First-principles data

compound & space group & system & method & remark & ²⁷Al isotropic hyperfine coupling constant [MHz] & b(²⁷Al) = (A$_∥$ − A$_{iso}$)/2 [MHz] \\
\hline
wurtzite AlN & P63mc & C on N's site next to Zr on Al's site, charge +1, spin 1/2, about C3v symmetry, nucleus: Al with 4 N at 1.88 to 1.96 Å, 7.04 Å from the atom with the most spin & HSE06 hybrid DFT & the isotropic part lacks core polarization & 0.74 & 0.39 \\
corundum (alumina) & - & vacancy–Hf complex (VAl–HfAl), charge -3, spin 1/2, about C1 symmetry, nucleus: Al with 6 O at 1.81 to 2.00 Å, 3.42 Å from the atom with the most spin & r²SCAN on HSE06 geometries & the isotropic part lacks core polarization & 19.9 & 0.86 \\